Simulation summary

We ran PBE+D3 on fcc copper (+3% strain along [111], no Poisson relaxation) and found that its in-plane ρλ product is 6.664 10⁻¹⁶ Ω m², its bulk resistivity × MFP, c direction is 6.727 10⁻¹⁶ Ω m², its strain energy Es is 7.603 meV/atom and its uniaxial stress σ (positive in tension) is 7.086 GPa.

When hcp Sc in P63/mmc (-4.5% uniaxial strain along [0001]) is calculated with PW91, the in-plane ρλ product is 13.78 10⁻¹⁶ Ω m², the bulk resistivity × MFP, c direction is 5.028 10⁻¹⁶ Ω m², the strain energy Es is 15.03 meV/atom and the uniaxial stress σ (positive in tension) is -4.374 GPa.

When trigonal CuIr in P-3m1 (lattice fixed to that of RuIr) is calculated with r²SCAN, the in-plane ρλ product is 6.680 10⁻¹⁶ Ω m² and the bulk resistivity × MFP, c direction is 8.844 10⁻¹⁶ Ω m².

We ran GGA-PBEsol on Ca2N in R-3m (at 3 GPa) and found that its in-plane ρλ product is 20.74 10⁻¹⁶ Ω m² and its bulk resistivity × MFP, c direction is 176.1 10⁻¹⁶ Ω m².

We ran r²SCAN on W in Im-3m (-2% biaxial strain in the (111) plane) and found that its in-plane ρλ product is 8.599 10⁻¹⁶ Ω m², its bulk resistivity × MFP, c direction is 8.334 10⁻¹⁶ Ω m², its strain energy Es is 21.68 meV/atom and its average in-plane stress (tensile positive) is -11.36 GPa.

When rhombohedral TaVMoC2 in R3m is calculated with r²SCAN, the in-plane ρλ product is 8.507 10⁻¹⁶ Ω m², the bulk resistivity × MFP, c direction is 6.956 10⁻¹⁶ Ω m², the νH is 0.279, the polycrystalline longitudinal elastic wave velocity vl is 6.807 km/s, the polycrystalline shear wave velocity is 3.768 km/s and the Debye temperature from elastic constants is 554.6 K.

When 4H-elemental silver in P6_3/mmc is calculated with GGA-PBEsol, the in-plane ρλ product is 8.425 10⁻¹⁶ Ω m² and the bulk resistivity × MFP, c direction is 8.766 10⁻¹⁶ Ω m².

When trigonal RuIrAgMo in P3m1 is calculated with r²SCAN, the in-plane ρλ product is 6.250 10⁻¹⁶ Ω m² and the bulk resistivity × MFP, c direction is 15.51 10⁻¹⁶ Ω m².

We ran GGA-PBEsol on B1 tantalum monocarbide ((001) in-plane biaxial strain of +1%) and found that its in-plane ρλ product is 6.981 10⁻¹⁶ Ω m², its bulk resistivity × MFP, c direction is 7.023 10⁻¹⁶ Ω m², its strain energy Es is 5.968 meV/atom and its average in-plane stress (tensile positive) is 8.486 GPa.

We ran GGA-PBEsol on NiAs-type PtSn in P6_3/mmc ((0001) in-plane biaxial strain of -3.6%) and found that its in-plane ρλ product is 8.786 10⁻¹⁶ Ω m², its bulk resistivity × MFP, c direction is 15.01 10⁻¹⁶ Ω m², its strain energy Es is 45.75 meV/atom and its average in-plane stress (tensile positive) is -9.832 GPa.

We ran GGA-PBEsol on AlB2-type yttrium diboride in P6/mmm ((0001) in-plane biaxial strain of -2.4%) and found that its in-plane ρλ product is 9.028 10⁻¹⁶ Ω m², its bulk resistivity × MFP, c direction is 13.72 10⁻¹⁶ Ω m², its strain energy Es is 17.47 meV/atom and its average in-plane stress (tensile positive) is -9.914 GPa.

When CaCuO2 in P4/mmm (at 20 GPa) is calculated with GGA-PBEsol, the in-plane ρλ product is 11.14 10⁻¹⁶ Ω m² and the bulk resistivity × MFP, c direction is 401.4 10⁻¹⁶ Ω m².

When fcc iridium ((001) in-plane biaxial strain of -3%) is calculated with GGA-PBE, the in-plane ρλ product is 3.740 10⁻¹⁶ Ω m² and the bulk resistivity × MFP, c direction is 3.236 10⁻¹⁶ Ω m².

We ran GGA-PBEsol on trigonal TaMo2 in P-3m1 (lattice fixed to that of WMo2) and found that its in-plane ρλ product is 7.311 10⁻¹⁶ Ω m² and its bulk resistivity × MFP, c direction is 6.651 10⁻¹⁶ Ω m².

We ran GGA-PBEsol on LaRu2 in P6/mmm and found that its in-plane ρλ product is 9.166 10⁻¹⁶ Ω m² and its bulk resistivity × MFP, c direction is 17.12 10⁻¹⁶ Ω m².

When NaCl-type lutetium monosulfide (ε_biax = +1.5% in the (001) plane, all other strains zero) is calculated with GGA-PBEsol, the in-plane ρλ product is 9.586 10⁻¹⁶ Ω m², the bulk resistivity × MFP, c direction is 9.109 10⁻¹⁶ Ω m², the strain energy Es is 7.843 meV/atom and the average in-plane stress (tensile positive) is 4.200 GPa.

When tetragonal VWSi4 in P4/mmm is calculated with GGA-PBEsol, the in-plane ρλ product is 15.71 10⁻¹⁶ Ω m², the bulk resistivity × MFP, c direction is 30.94 10⁻¹⁶ Ω m², the νH is 0.171, the polycrystalline longitudinal elastic wave velocity vl is 7.725 km/s, the polycrystalline shear wave velocity is 4.867 km/s and the Debye temperature from elastic constants is 679.4 K.

We ran GGA-PBEsol on ScCu2 in I4/mmm and found that its in-plane ρλ product is 12.50 10⁻¹⁶ Ω m² and its bulk resistivity × MFP, c direction is 15.25 10⁻¹⁶ Ω m².

We ran GGA-PBEsol on trigonal RhCu in P3m1 (lattice fixed to that of AlCu) and found that its in-plane ρλ product is 6.356 10⁻¹⁶ Ω m² and its bulk resistivity × MFP, c direction is 9.560 10⁻¹⁶ Ω m².

We ran PBE+D3 on hcp cadmium metal and found that its in-plane ρλ product is 12.80 10⁻¹⁶ Ω m² and its bulk resistivity × MFP, c direction is 11.29 10⁻¹⁶ Ω m².

We ran r²SCAN on AlB2-type NbB2 in P6/mmm and found that its in-plane ρλ product is 6.043 10⁻¹⁶ Ω m² and its bulk resistivity × MFP, c direction is 5.931 10⁻¹⁶ Ω m².

When hexagonal osmium in P6_3/mmc (at p = 3 GPa) is calculated with GGA-PBEsol, the in-plane ρλ product is 6.349 10⁻¹⁶ Ω m² and the bulk resistivity × MFP, c direction is 4.295 10⁻¹⁶ Ω m².

When hexagonal AgIn in P-6m2 is calculated with GGA-PBE, the in-plane ρλ product is 11.17 10⁻¹⁶ Ω m² and the bulk resistivity × MFP, c direction is 11.56 10⁻¹⁶ Ω m².

We ran r²SCAN on kotulskite (palladium monotelluride) ((0001) in-plane biaxial strain of +0.75%) and found that its in-plane ρλ product is 12.79 10⁻¹⁶ Ω m², its bulk resistivity × MFP, c direction is 7.238 10⁻¹⁶ Ω m², its strain energy Es is 1.182 meV/atom and its average in-plane stress (tensile positive) is 1.183 GPa.

We ran r²SCAN on Zr2HfCN2 in I4/mmm and found that its in-plane ρλ product is 9.034 10⁻¹⁶ Ω m², its bulk resistivity × MFP, c direction is 13.72 10⁻¹⁶ Ω m², its νH is 0.212, its polycrystalline longitudinal elastic wave velocity vl is 7.434 km/s, its polycrystalline shear wave velocity is 4.492 km/s and its Debye temperature from elastic constants is 641.9 K.

We ran GGA-PBEsol on MoAg in P4/nmm (on the lattice of ZrAg) and found that its in-plane ρλ product is 9.327 10⁻¹⁶ Ω m² and its bulk resistivity × MFP, c direction is 11.52 10⁻¹⁶ Ω m².

When B2 RuAl in Pm-3m (-0.75% biaxial strain in the (111) plane) is calculated with GGA-PBEsol, the in-plane ρλ product is 5.413 10⁻¹⁶ Ω m², the bulk resistivity × MFP, c direction is 5.572 10⁻¹⁶ Ω m², the strain energy Es is 2.068 meV/atom and the average in-plane stress (tensile positive) is -3.440 GPa.

We ran GGA-PBEsol on hexagonal Ta2MoN3 in P-6 and found that its in-plane ρλ product is 11.62 10⁻¹⁶ Ω m², its bulk resistivity × MFP, c direction is 14.09 10⁻¹⁶ Ω m², its νH is 0.308, its polycrystalline longitudinal elastic wave velocity vl is 6.354 km/s, its polycrystalline shear wave velocity is 3.346 km/s and its Debye temperature from elastic constants is 500.4 K.

We ran RPBE on hcp magnesium metal in P6_3/mmc and found that its in-plane ρλ product is 10.28 10⁻¹⁶ Ω m² and its bulk resistivity × MFP, c direction is 9.170 10⁻¹⁶ Ω m².

When L12 YIn3 (ε_biax = +1.5% in the (001) plane, all other strains zero) is calculated with GGA-PBEsol, the in-plane ρλ product is 11.93 10⁻¹⁶ Ω m², the bulk resistivity × MFP, c direction is 10.19 10⁻¹⁶ Ω m², the strain energy Es is 4.987 meV/atom and the average in-plane stress (tensile positive) is 2.142 GPa.

When HfZr2C2N in P3m1 is calculated with GGA-PBEsol, the in-plane ρλ product is 13.29 10⁻¹⁶ Ω m², the bulk resistivity × MFP, c direction is 23.77 10⁻¹⁶ Ω m², the νH is 0.199, the polycrystalline longitudinal elastic wave velocity vl is 7.464 km/s, the polycrystalline shear wave velocity is 4.575 km/s and the Debye temperature from elastic constants is 651.4 K.

We ran DFT-LDA on epsilon-zirconium dihydride in I4/mmm and found that its in-plane ρλ product is 19.83 10⁻¹⁶ Ω m² and its bulk resistivity × MFP, c direction is 17.85 10⁻¹⁶ Ω m².